DFT results

[r2SCAN+rVV10] Bi2NiS5 [P-1]: density = 5.80 g/cm³, energy above competing phases = 87 meV/atom, cohesive energy = 3.54 eV/atom, states at Fermi level = 0.04 per eV per atom
[r²SCAN] NbMn3C [P4/nmm] (remark: the magnetic order is undecided): net magnetic moment = 0.00 μB per atom
[PBEsol] Ti2V5Al [P4/mmm]: largest atomic moment = 0.93 μB, magnetisation = 0.00 T, size of the spin polarisation at Fermi level = 0.00 %, lead of parallel spins over the best other order = -13 meV per magnetic atom
[r²SCAN] V2CoC2 [I4/mmm]: bulk modulus = 240 GPa
[r2SCAN+rVV10] MoSiO5 [P21]: density = 3.79 g/cm³, energy above competing phases = 17 meV/atom, cohesive energy = 6.07 eV/atom
[r2SCAN+rVV10] RbNaHfTeO6 [F-43m]: density = 6.65 g/cm³, energy above competing phases = 30 meV/atom, cohesive energy = 5.09 eV/atom
[G0W0 from HSE06 with spin-orbit coupling] YPtBi [F-43m], start: HSE06: margin of the class by G0W0 = 0.92 eV, inversion energy by G0W0 (negative if inverted) = -0.92 eV, lasting inversion energy by G0W0 = -0.92 eV
[r2SCAN+U+rVV10] MoOBr3 [P42nm]: formation energy = -0.96 eV per atom [expt.: MoOBr3 (phase not stated): formation enthalpy -464 kJ/mol, or -0.962 eV/atom]
[HSE06 fit to orders] α-Fe2O3 [R-3c], transition: Néel: mean-field Néel temperature by the fit to orders in HSE06 = 986 K, Curie-Weiss temperature by the fit to orders in HSE06 = -930 K, magnon bandwidth by the fit to orders in HSE06 = 108 meV, magnon speed by the fit to orders in HSE06 = 31.7 km/s [expt.: Curie-Weiss temperature -2000 K (hematite)]
[r²SCAN] TiMo2In [P4/nmm]: theoretical band gap = 0.00 eV
[r2SCAN+U] MgMn2F6 [P42/mnm]: density = 3.70 g/cm³, energy above competing phases = 6 meV/atom
[r2SCAN+rVV10] AgBiRuO4 [Pnma]: formation energy = -0.99 eV per atom